DFT results

fluorine substituting for oxygen in amorphous InGaZnO4 with a low density of 5.53 g/cm³, first shell of the O site before the defect is introduced: Zn at 1.96 Å, In at 2.05 and 2.07 Å; HSE06 (relaxed in HSE06) (remark: a learned potential made the glass; not checked against measurements; one site in one model); energy change on filling the oxygen vacancy from ½F2 (charge 0 before and +1 after, Fermi level at the conduction band edge, negative if favourable): -4.16 eV; energy change on filling the oxygen vacancy from ½F2 (charge +2 before and +1 after, Fermi level at the conduction band edge, negative if favourable): -5.18 eV
noncrystalline SiO2 surface with 4.1 OH per 100 Å², etch step (*O)SiF3 + H2(g) → *OH + SiHF3(g) (H2 breaking the last Si-O back bond; once the site has reacted with 2 HF), Si site with initial Si-F bond lengths of 1.56, 1.57 and 1.57 Å and Si-O of 1.60 Å, cleavage of the 1.60 Å bond, 1.45 nm² surface cell; r2SCAN+rVV10 (remark: not checked against measurements; one patch of a glass that a learned potential made; one site of one small amorphous model; the surface is metastable, as it has a lower form); adsorption energy of the pre-reaction complex (negative if exothermic): -0.08 eV; ΣE(isolated products) − ΣE(isolated reactants): 1.35 eV; reaction energy ΔE at the most favourable site found (isolated reactants to isolated products): 1.16 eV; ΔE_rxn from isolated reactants to adsorbed products (before desorption): 0.89 eV